Simulation summary

the aqueous equilibrium [Ce(H2O)8]³⁺ + Br⁻ ⇌ [CeBr(H2O)8]²⁺ | r2SCAN-D4/SMD//B3LYP-D4 with no outer waters (remark: the same calculation in ωB97M-V/SMD missed its lab check; the method's mean absolute error on like measurements is 8.8 log units; Ce's f orbital was held fixed, which can move it by several kJ/mol) | lg K for complex formation at 25 °C 3.9
NH3* + O* → NH2* + OH* on the Mo/N-terminated β-Mo2N(001) surface | harmonic transition-state theory on optB88-vdW//rev-vdW-DF2 (remark: the same calculation in rev-vdW-DF2 missed its lab check on barriers) | log10 kb (s⁻¹ per site, unit coverages) at 300 °C 12.8
diamond cubic Si [Fd-3m], Au on Si's site, charge +1, spin 1, about Cs symmetry, nucleus: Si with 3 Si at 2.33 to 2.38 Å and 1 Au at 2.44 Å, 2.44 Å from the atom with the most spin, mean of 2 alike | PBEsol on HSE06 geometries (remark: the ground state is unsure) | spin density integrated over the atom's Voronoi cell 0.173 electrons
CHC(O)CHCO_ads on cobalt (0001) | rev-vdW-DF2 (remark: this method missed its lab check) | E_form (ref. CH4(g), H2O(g), H2(g)) 5.51 eV
dimerized (100) surface of Si0.5Ge0.5 with (2×1) periodicity and one hydrogen atom adsorbed on each dimer atom, C atom (in C4H10Al; bonded to 2 H, C and Al; one of 2 alike) of reacted AlEt3 (split into C4H10Al (on Ge) and C2H5 (on Si)), θ = 0.82 nm⁻² | HSE06 ΔSCF on r2SCAN+rVV10 geometries (remark: not checked against measurements; one random arrangement of the alloy; other products may be lower) | C 1s CLS (ref. C bonded to 2 H, C and Al in AlEt3 gas) -0.94 eV
formation of Mo* and I* from MoI* on the Mo(110) surface with Si preadsorbed at an areal density of 14.3 nm⁻², 1.12 nm² surface supercell | r2SCAN+rVV10//rev-vdW-DF2 (remark: this method puts whole depositions too far uphill; the surface itself rearranges; an adsorbed state may be short-lived) | reaction energy for separately adsorbed reactants and products 0.26 eV
gas-phase ion-pair formation e⁻ + AlMe2(iBu) → AlMe2⁻ + iBu⁺ (rearranged) + e⁻ | r2SCAN-D4//ωB97X-D3(BJ) (remark: not checked against measurements) | thermochemical threshold Eth(0 K) 8.81 eV
ZnEt2 adsorbed on bare monoclinic HfO2(-111), coverage 0.76 × 10¹⁴ cm⁻², molecular state | r2SCAN+rVV10 | shortest bond from adsorbate C to surface Hf 2.76 Å | shortest bond from adsorbate Zn to surface O 2.08 Å | largest change in d(Zn–C) from the free to the adsorbed molecule 0.102 Å | largest change in d(C–H) from the free to the adsorbed molecule 0.011 Å
AlH2(N(CH3)3) adsorbed on Al-terminated γ-TiAl(110) | rev-vdW-DF2 | shortest aluminum-aluminum bond from adsorbate to surface 2.61 Å | shortest Al–Ti bond length between adsorbate and surface 2.65 Å | shortest H–Al bond length between adsorbate and surface 1.82 Å | r(Al–N) within the adsorbate 2.10 Å | largest C-N bond length inside the adsorbate 1.49 Å | r(Al–H) within the adsorbate 1.77 Å
In2O3 (amorphous), O atom (bonded to 4 In; to 3 In without the defect; 3.08 Å from the defect) at interstitial H (charge -1; as a hydroxyl; nearest metals In at 2.3 Å, In at 2.6 Å, In at 2.7 Å, In at 2.8 Å and In at 3.0 Å) | LAK on r2SCAN geometries (remark: such values missed their lab check; a learned potential made the glass; it may ionize in a larger cell; metals trap two of the electrons, and in HSE06 such forms are almost never as stable as charge +1; includes a lasting rearrangement of the glass) | ¹⁷O QCC (C_Q) 3.55 MHz
the reaction CH3C(O)NCH2* → CH3C(O)NCH* + H* on Ru(0001) | rev-vdW-DF2 (remark: this method missed its lab check) | transition-state energy relative to the adsorbed reactant 0.49 eV | ETS − E(gas-phase reactant) -2.43 eV
single Ir atom adsorbed on Ta(100) | transition-state theory on PBEsol with r2SCAN+rVV10's prefactor (remark: the same calculation in r2SCAN+rVV10 missed its lab check on barriers; the prefactor is assumed, and may be tenfold off) | per-path rate constant for adatom exchange with a surface atom at 25 °C 1.8e-21 s⁻¹ | per-path rate constant for adatom exchange with a surface atom at 100 °C 8.3e-15 s⁻¹ | per-path rate constant for adatom exchange with a surface atom at 250 °C 3.2e-07 s⁻¹ | per-path rate constant for adatom exchange with a surface atom at 400 °C 0.0053 s⁻¹
gas-phase ion-pair formation e⁻ + Cu(nacnac)(PH3) → Cu(PH3)⁻ (as loosely held pieces) + nacnac⁺ (rearranged) + e⁻, nacnac: N,N'-dimethyl-2,4-pentanediiminato | PBE0-D3(BJ)//ωB97X-D3(BJ) (remark: not checked against measurements) | thermochemical threshold Eth(0 K) 7.58 eV
zirconium(IV) silicate (ZrSiO4) [I41/amd, No. 141], aluminum substituting for zirconium, under the most favourable growth conditions for the dopant, Δμ_Al = -6.64 eV and Δμ_Zr = -9.29 eV relative to the elemental phases | r2SCAN with HSE06 band edges + a polaron self-interaction correction (remark: not checked against measurements) | ΔEf(q = 0) with the Fermi energy at the VBM 3.67 eV
substrate-free ZrO2 film with a thickness of 6 cation layers, cut parallel to the (001) plane of the polar Pca21 crystal, polar c axis, 3 H2O adsorbed on each surface per 27 Å² cell, surfaces labeled by the as-cut polarization | one-shot HSE06 on r2SCAN+rVV10 orbitals and geometries (remark: the same calculation in r2SCAN+rVV10 missed its lab check; the film left that phase as it relaxed, and what it became depends on the search; rough, as the bare film leaves this phase) | ΔE per adsorbed H2O with respect to the clean film (negative when adsorption is favored) -1.043 eV
zinc monosulfide (ZnS) [P63mc, No. 186], I2 stacking fault on (0001) | LDA on r2SCAN geometries | potential energy offset for electrons across the fault, cation-face side minus anion-face side -0.008 eV